rev-vdW-DF2 predicts that the CN adsorbate on the Ni/Si-terminated NiSi(111) facet has a net QTAIM charge on the adsorbate of -0.85 e, a ΔΦ upon adsorption (1 adsorbate per 1.16 nm²) of 0.72 eV and a largest harmonic frequency of the adsorbed species of 2163 1/cm.

BEEF-vdW on rescaled rev-vdW-DF2 geometries gives the Ni_Co defect 3.8 Å beneath the Si-terminated (111) surface of CoSi2 (remark: the same calculation in rev-vdW-DF2 missed its lab check on pure metals; the thin clean slab is slightly more stable with its upper planes slid) a substitution energy (Ni taken from ferromagnetic solid Ni, Co returned to ferromagnetic solid Co) of 0.03 eV.

PBE0-D3(BJ)/SMD//B3LYP-D4 with 12 explicit outer waters gives the reaction [Cu(H2O)4]⁺ + C5H5N ⇌ [Cu(C5H5N)(H2O)2]⁺ + 2 H2O in water (ligand, in any protonation state: pyridine) (remark: the same calculation in ωB97M-V/SMD missed its lab check; the method's mean absolute error on like measurements is 2.2 log units) a log10 of the complex formation constant at 25 °C of 5.8.

r²SCAN with half a core hole gives the mean spectrum of 8 random O atoms in amorphous-phase InGaZnO4 (defect-free, quenched sample 6, 1 eV broadening, energy scale calibrated to ZnO's measured peak) (remark: not checked against measurements; a learned potential made the glass) a cross section at the 1st of 2 maxima in the O K-edge NEXAFS spectrum of 1.04 Mb and a X-ray absorption cross-section σ at the 2nd of 2 O K-edge peaks of 1.04 Mb.